Simulation summary

H-terminated Si(100)-(2×1) (one H per dimer atom), band of the twist of CH2 bonded to two C (mixed with the twist of CH2 bonded to C and Si; one mode per cell) at the reacting site after the step Si-H* + Si(nPr)Cl3 → Si-Si(nPr)Cl2* + HCl, slab model with a cell area of 1.2 nm² | DFT-PBEsol (remark: not checked against measurements; the product may have lower forms) | IR band intensity per simulation cell (electric field along the surface normal) 0.3 km/mol
interstitial H in the coincidence interface between N-terminated WC-type TaN(0001) and Si-terminated CoSi2(111), one solute atom per 0.86 nm², with TaN strained -2.2% and -2.2% to fit a 7:12 surface-cell match at 10.9° rotation | DFT-r2SCAN (remark: not checked against measurements; an idealized interface, with no sites tried inside the TaN; a lower structure may exist; the clean interface may be only metastable) | segregation energy for the energetically preferred site, interstitial solute in bulk CoSi2 as reference (negative = stable segregation) -0.91 eV
aqueous reaction with reactants HF and Si(NH2)3(SiH3) and products SiF(NH2)3 and SiH4, 1 M in pure H2O, no dissociation, no explicit solvent waters | LC-ωPBE-D3(BJ)/SMD//B3LYP-D4 (remark: checked against only a few measurements; the continuum hydrates HF too weakly) | G(products) − G(reactants) at 25 °C -159.7 kJ mol⁻¹
amorphous In-Ga-Zn oxide (In:Ga:Zn = 5:1:3), In atom (neighbours O at 2.06, 2.13, 2.15, 2.17 and 2.20 Å; nearest metal In at 3.19 Å; 2.5 Å from the defect) at interstitial H (charge +1; as a hydroxyl; nearest metals In at 2.5 Å, In at 2.7 Å, Zn at 2.8 Å, In at 2.9 Å and In at 3.0 Å) | DFT-r2SCAN (remark: such values missed their lab check, which had only other elements; a learned potential made the glass) | ¹¹⁵In quadrupolar coupling constant C_Q 190 MHz | electric field gradient asymmetry parameter 0.77
Ir(111) (clean surface), C atom (in C9H15Pt; bonded to H, 2 C and Pt, and to Ir of the surface; one of 2 alike) of the adsorbed product of the step Pt(MeCp)Me3 → C9H15Pt* + H* (Pt(MeCp)Me3 dissociates at a C-H bond of the ring's methyl), at a coverage of 0.98/nm² | r²SCAN ΔSCF on r²SCAN+rVV10 geometries (remark: not checked against measurements; the product may have lower forms) | core-level C 1s binding-energy shift (relative to C bonded to H, 2 C and Pt in gaseous Pt(MeCp)Me3, 1.43, 1.43 and 2.33 Å from its heavy neighbours, after adding the adsorbate-free surface's work function) 0.25 eV | initial-state part of the C 1s shift (relative to C bonded to H, 2 C and Pt in gaseous Pt(MeCp)Me3, 1.43, 1.43 and 2.33 Å from its heavy neighbours, after adding the adsorbate-free surface's work function) 2.41 eV | final-state (screening) part of the C 1s shift (relative to C bonded to H, 2 C and Pt in gaseous Pt(MeCp)Me3, 1.43, 1.43 and 2.33 Å from its heavy neighbours, after adding the adsorbate-free surface's work function) -2.16 eV
a free-standing (110) film of 8 cation layers cut from polar orthorhombic (Pca21) ZrO2, polar axis c, with 1 NH3 taken up on each face per 37 Å² cell | r²SCAN+rVV10 (remark: not checked against measurements) | average cation Bader charge in cation layer 1 from the surface (averaged over both surfaces) 2.64 e | average cation Bader charge in cation layer 2 from the surface (averaged over both surfaces) 2.66 e | average cation Bader charge in cation layer 3 from the surface (averaged over both surfaces) 2.68 e | average cation Bader charge in cation layer 4 from the surface (averaged over both surfaces) 2.68 e
molybdenum in Im-3m, (112)[-1-11] shear with a fixed superimposed hydrostatic pressure of 8 GPa, other stresses relaxed to their hydrostatic values, stress and strain in excess of the hydrostatic preload | DFT-r2SCAN | d_min(Mo–Mo) at peak stress (neighbor pairs of the unstrained lattice) 2.6 angstrom | length of the longest original Mo–Mo bond at the stress maximum 3.38 angstrom
α-quartz silicon dioxide, defect pair of a Si monovacancy and the H interstitial, charge +1, spin 1, about C1 symmetry, nucleus: Si with 4 O at 1.61 to 1.70 Å, 3.7 Å from the atom with the most spin | DFT-HSE06 (remark: the isotropic part lacks core polarization) | ²⁹Si A-tensor principal component of least magnitude 0.10 MHz | middle principal silicon-29 HFC value by magnitude 0.12 MHz | ²⁹Si A-tensor eigenvalue of greatest magnitude -0.68 MHz